DFT results

amorphous SiO2 with a free OH density of 1.4 nm⁻², etch step (*O)3Si(OH) + HF(g) → (*O)3SiF + H2O(g) (HF replacing OH), at the Si that starts bonded to O at 1.62, O at 1.64, O at 1.64 and O at 1.66 Å, whose 1.62 Å bond breaks, 1.45 nm² cell by HSE06-D3(BJ)//r2SCAN+rVV10 with a ωB97M-V cluster correction (remark: r2SCAN+rVV10 missed its lab check on barriers; one patch of a glass that a learned potential made; one site of one small amorphous model; other bonds change too; the surface is metastable, as it has a lower form) → activation energy from the adsorbed state 1.27 eV
Ge(100) (2×1) surface with two H per dimer, one on each dimer atom, reaction Ge-H* + WF6 → Ge-F* + WHF5 (ligand's swap with surface hydrogen), 1.28 nm² cell by rev-vdW-DF2//r2SCAN+rVV10 (remark: not checked against measurements; a higher saddle may lie on the way) → activation energy from the adsorbed state 0.97 eV, ΔE‡ measured from the infinitely separated reactants 0.67 eV, reverse activation energy from the adsorbed products 0.13 eV, energetic span of the reaction path, desorption included (largest rise from any state to a later one) 1.51 eV
otherwise clean Si(111)-2×2 with adatoms, reaction I* + H* → HI(g) (recombinative desorption) at an adatom and the nearest rest atom (Si-I and Si-H), 1.54 nm² cell by RPBE//r2SCAN+rVV10 (remark: r2SCAN+rVV10 missed its lab check on barriers; no saddle was found) → ΔE‡ 2.26 eV
β-Si3N4(0001) with NH2 and NH coverages of 6.0 and 6.0 nm⁻², etch step (*N)2(*NH)SiF + HF(g) → (*N)2SiF2···*NH2 (HF adding across the Si-N back bond (to *NH); biaxially strained by +4%), 1.62 nm² cell by HSE06-D3(BJ)//r2SCAN+rVV10 (remark: r2SCAN+rVV10 missed its lab check on barriers; a higher saddle may lie on the way) → activation energy from the adsorbed state 1.37 eV
(100)-(2×1) Si0.5Ge0.5 with one Cl on each dimer atom, etch step H(g) → H (on the site's own Ge), with the surface's Ge-Si and Ge-Cl parted, and Si-Cl formed (the first reaction of H• near the Ge-Si back bond of (*Si)GeCl3; once the site has reacted with 2 Cl2), at a site where one Ge atom starts bonded to Cl at 2.17, Cl at 2.17, Cl at 2.17, Si at 2.52 Å, 1.22 nm² cell by HSE06-D3(BJ)//r2SCAN+rVV10 (remark: this method missed its lab check on barriers; another bond may react more easily; includes the strain of a crowded layer; one random arrangement of the alloy; semilocal DFT tends to lower or remove radicals' barriers; the path was followed in a higher electronic state) → activation energy from the adsorbed state 0.34 eV, relative energy of the transition state, with the separated reactants as zero 0.32 eV, reverse barrier 1.92 eV, overall energy barrier (largest energy rise from any state to any later state) 0.34 eV
clean GaAs(110), etch step (*As)2(*AsH)GaF → the surface without it + GaF(g) (GaF leaving; once the site has reacted with 1 HF), 1.35 nm² cell by HSE06-D3(BJ)//r2SCAN+rVV10 (remark: not checked against measurements; a spin crossing wasn't calculated; a structure isn't fully relaxed; it's only for a move to another site; its electronic state is in doubt; the saddle may be that of another motion) → E_act 2.83 eV, reverse activation energy relative to the adsorbed products 1.10 eV